Compound  Symmetry  Case  Functional  Remark  CTL (0/-1) from the valence band edge at +1% strain, [110] uniaxial loading, most favourable orientation [eV]
3C-SiC  F-43m  Co on Si's site, in its lowest form at each charge  hybrid DFT (HSE06)  the spin is unsure; it may have changed its form; not checked against measurements  1.293